[Zr(H₂PO₂)(OH)₃(H₂O)₂] in aqueous solution, distorted octahedral, singlet, ligand bound by 1 O; ligand, in any protonation state: hypophosphite by ωB97M-V/SMD//B3LYP-D4 with no outer waters => WBI between Zr and the ligand's donor O 0.51, smallest WBI between Zr and coordinated OH⁻ 0.84, max. WBI(Zr–OH) 0.87, minimum Zr–water Wiberg bond order 0.26, max. WBI(Zr–OH2) 0.30